Calculated properties

rev-vdW-DF2//r²SCAN+rVV10 gives the reaction O-H* + GaMe3 → O-GaMe2* + CH4 (GaMe3 = trimethylgallium) on amorphous Al2O3 with 7.2 OH per nm² (1.11 nm² cell) (remark: r2SCAN+rVV10 missed its lab check on barriers; one patch of a glass that a learned potential made; the slab has a lower form) a transition-state energy relative to the separated reactants of -0.67 eV.
rev-vdW-DF2//r²SCAN+rVV10 predicts that the reaction Ru(chd)(CO)3 → Ru(chd)(CO)2* + CO (Ru(chd)(CO)3 = tricarbonyl(1,3-cyclohexadiene)ruthenium) at a full inhibitor layer of butylphosphonic acid (bound by BuPO3H2 + OH* → PC4H10O3* + H2O; 3.4 per nm²) on a-SiO2 with a surface OH coverage of 4.1 per nm² (slab cell with a surface area of 1.45 nm²) (remark: not checked against measurements; from a constrained structure, not a true saddle; one patch of a glass that a learned potential made; the slab has a lower form) has a transition-state energy relative to the separated reactants of 3.71 eV, a ΔE‡ (from the adsorbed state) of 4.38 eV and a ΔE_TS, inhibited minus uninhibited surface, each at its best site of 2.71 eV.
rev-vdW-DF2//r²SCAN+rVV10 gives the reaction N-H* + Ru(tmm)(CO)3 → N-Ru(CO)3(tmm·H)* (Ru(tmm)(CO)3 = tricarbonyl(trimethylenemethane)ruthenium) at a full inhibitor layer of butanoic acid (bound by nPrCOOH + NH2* → C4H7O2* + NH3; 4.3 per nm²) on amorphous Si3N4 with 4.3 NH2 and 4.3 NH per nm² (1.16 nm² cell) (remark: not checked against measurements; from a constrained structure, not a true saddle; its edge-sharing tetrahedra may be unusually reactive; one patch of a glass that a learned potential made; the slab has a lower form; the true top may be higher) a transition-state energy relative to the separated reactants of 2.16 eV, a ΔE‡ (from the adsorbed state) of 2.67 eV and a ΔE_TS, inhibited minus uninhibited surface, each at its best site of 1.78 eV.
r²SCAN+rVV10 predicts that the reaction Ti(NMe2)4 → Ti(NMe2)3* + NMe2* (Ti(NMe2)4 = tetrakis(dimethylamido)titanium) at a full inhibitor layer of butanethiol (bound by BuSH → C4H9S* + ½ H2; 5.7 per nm²), less one molecule per cell, on clean ruthenium (0001) surface (slab cell with a surface area of 1.57 nm²) (remark: not checked against measurements; from a constrained structure, not a true saddle) has a transition-state energy relative to the separated reactants of 4.51 eV, a ΔE‡ (from the adsorbed state) of 5.14 eV and a ΔE_TS, inhibited minus uninhibited surface, each at its best site of 7.50 eV.
r²SCAN+rVV10 predicts that the reaction MoF6 → MoF6* (between the inhibitors) at a full inhibitor layer of pyridine (bound by pyridine → C5H4N* + ½ H2; 4.7 per nm²), less one molecule per cell, on bare W(110) (1.48 nm² cell) (remark: not checked against measurements; the inhibitors move aside, over an unknown barrier; the top may be a constrained point on the way into the layer) has a transition-state energy relative to the separated reactants of -2.36 eV.
r²SCAN+rVV10 predicts that the reaction O-[C6H11]* + Hf(NMe2)4 → O-Hf(NMe2)3* + [C6H11]NMe2 (Hf(NMe2)4 = tetrakis(dimethylamido)hafnium) at a full inhibitor layer of 3-hexyne (bound by hexyne + H* → C6H11*; 2.5 per nm²), less one molecule per cell, on a-HfO2 with a surface OH coverage of 6.7 per nm² (slab cell with a surface area of 1.19 nm²) (remark: not checked against measurements; an unconfirmed saddle; one patch of a glass that a learned potential made) has a transition-state energy relative to the separated reactants of 0.06 eV and a ΔE‡ (from the adsorbed state) of 1.09 eV.